HSE06 on HSE06+D3(BJ) geometries predicts that an O atom (bonded to 3 Hf at 1.96 to 2.24 Å; 1.9 Å from the defect's centre; 3.8 Å into the amorphous HfO2 from the interface) at an O vacancy (charge +2; 4.2 Å into the amorphous HfO2 from the interface) in a stack of amorphous HfO2/monolayer WSe2 stack (remark: one small model of the interface; atoms move off their sites) has an oxygen partial atomic charge (IAO scheme, ground state) of -0.72 e.